{"formula": "I/Al(111) with 4.8 I atoms nm⁻² adsorbed on the originally clean surface", "case": "reaction I(g) → I(surface), cell area 0.83 nm²", "xc": "RPBE//r2SCAN+rVV10", "remark": "r2SCAN+rVV10 missed its lab check", "mean reaction energy between zero coverage and this coverage [eV]": -1.96}
{"formula": "cyclo[CCHCHCHCH]* on Ni(111)", "xc": "r2SCAN+rVV10//rev-vdW-DF2", "remark": "the same calculation in rev-vdW-DF2 missed its lab check", "formation energy referenced to gas-phase CH4 and H2 [eV]": 6.06}
{"formula": "Ge:ZrO2 (tetragonal P42/nmc, 12.5 cat.% Ge, clustered on adjacent cation sites)", "case": "relaxed lattice, Zr28Ge4O64 simulation cell", "xc": "r2SCAN+rVV10", "Ge effective coordination number": 4.7, "average first-shell bond length of Ge [angstrom]": 1.845, "Zr effective coordination number": 6.4, "average first-shell bond length of Zr [angstrom]": 2.141, "O effective coordination number": 2.9, "average first-shell bond length of O [angstrom]": 2.081}
{"formula": "H-Si(100) surface (2×1, 1 H on each dimer atom)", "case": "etch step (*O)(*Si)(*SiH)SiH + H2O2(g) → (*Si)(*SiH)SiH(OH) + *OOH (H2O2 breaking the Si-O back bond; O inserted in one of its back bonds), in-plane cell area of 1.18 nm²", "xc": "r2SCAN+rVV10", "remark": "its k-points omit Γ, so the gap may be too wide", "highest occupied level of the slab relative to the vacuum level before reaction [eV]": -5.34, "slab LUMO energy vs. vacuum before the reaction step [eV]": -3.49, "highest occupied orbital energy ε_HOMO of the slab relative to E_vac (post-step, any volatile product removed) [eV]": -4.96, "E_LUMO − E_vac of the slab (after the step, any gaseous product desorbed) [eV]": -3.10}